DFT-r2SCAN gives orthorhombic TaV2Sn [Ama2] a magnetization M of 0.23 μ_B/atom. r²SCAN+U gives K2VH2F8 [P21/c] a minimum hydrogen–fluorine bond distance d_min of 0.97 angstrom, a minimum vanadium–fluorine bond distance d_min of 1.82 angstrom and a minimum potassium–fluorine bond distance d_min of 2.67 angstrom.